Calculated properties

In experiments on Si0.4Ge0.6 (alloy, amorphous), the optical gap is 1.41 eV (film, hydrogenated alloy). With HSEsol, we obtain for Ge₃Si₂ [Imma] a calculated band-gap energy of 0.9 eV.